Crystal & Case & Method & Remark & Bader charge of the attacked Al [e] & Bader charge of the leaving N [e] & Bader charge of the molecule's attacking H [e] & Bader charge of the transferred H [e] \\
\hline
Al$_3$O$_3$N (amorphous) & reaction Al-N + H2 → Al-H + H-N of one molecule with one Al-N bond, at one 1.92 Å bond picked for a low transition state, with the attacked Al bonded to 1 O and 3 N, and the leaving N to 4 Al at angles of 101°, 106° and 133° to the bond, in the product & r²SCAN+rVV10 & a learned potential made the glass; other bonds change too & 2.42 & -1.97 & -0.78 & 0.35 \\